Computed values

formula; symmetry; method; remark; density of states within about 0.2 eV of the Fermi level [states/eV per atom]; largest spin moment on one atom [μB]; largest orbital moment on one atom, in size [μB]
Sr2CoO3H; Immm, No. 71; r2SCAN+SOC; doubtful; 0.218; 1.735; 0.088